First-principles data

## Ba2ZnAl2 in Immm, (010) surface, 6.8 Å thin film
EV93 results
calculated band gap E_g: 0.00 eV

## CsKNaP in P-3m1
DFT-PBEsol results
C33: 6.85 GPa
C44: 9.59 GPa
ν_H: 0.210
v_L (polycrystal): 2.715 km s⁻¹
S-wave velocity of the polycrystalline material: 1.644 km s⁻¹
elastic-constant Debye temperature T_D: 167.2 K